formula & system & method & nearest-neighbour C_ads–Ru_surf distance [Å] & nearest-neighbour O_ads–Ru_surf distance [Å] & maximum C–H bond distance in the adsorbate [Å] & carbon–oxygen bond length in the adsorbate [Å] \\
\hline
HCHO(ads) on Ru(0001) precovered with cyclopentadienyl (Cp) groups at 1.9 per nm² & supercell area of 1.59 nm² & rev-vdW-DF2 & 2.27 & 2.06 & 1.16 & 1.33 \\